## LaNbO4 (lanthanum orthoniobate) [I41/a, no. 88], -1.5% uniaxial strain along [001]
r²SCAN results
static ε_r: 17.0
experiment: unstrained LaNbO4 (C2/c): static permittivity 20 (ceramic, at microwave frequency)

## LaAu2Al [R-3m, no. 166]
DFT-LDA results
formation enthalpy: -0.74 eV per atom

## Sr2MgS3 [P-3m1, no. 164]
GGA-PBEsol results
formation enthalpy: -1.92 eV per atom

## BeCdHgTe3 [P3m1, no. 156]
DFT-LDA results
formation enthalpy: -0.22 eV per atom